Computed values

r2SCAN+rVV10 gives a surface Ru atom (bonded to H and 9 Ru, and to C of the adsorbate; 0.1 Å above the adsorbate-free surface's top heavy atom) beside the adsorbed product of the step OMe* → H2C=O* + H* (earlier: OMe is adsorbed alone) on bare Ru(0001) (coverage 0.99 per nm²) (remark: the product may have lower forms) a bond length Ru-H of 1.82 Å, a shortest bond length Ru-Ru of 2.65 Å, a longest bond length Ru-Ru of 2.74 Å and a bond length Ru-C (to the adsorbate) of 2.12 Å.

r2SCAN+rVV10 gives a surface Ru atom (bonded to H, 6 Al and 4 Ru, and to Si of the adsorbate; 0.1 Å above the adsorbate-free surface's top heavy atom) beside reacted SiHCl3 (split into Cl2Si (on Ru), H (on Ru) and Cl (on Al and Ru)) on clean RuAl(110) (coverage 1.00 per nm²) (remark: other products may be lower) a bond length Ru-H of 1.75 Å, a shortest bond length Ru-Al of 2.58 Å, a longest bond length Ru-Al of 2.65 Å, a shortest bond length Ru-Ru of 2.95 Å, a longest bond length Ru-Ru of 3.03 Å and a bond length Ru-Si (to the adsorbate) of 2.30 Å.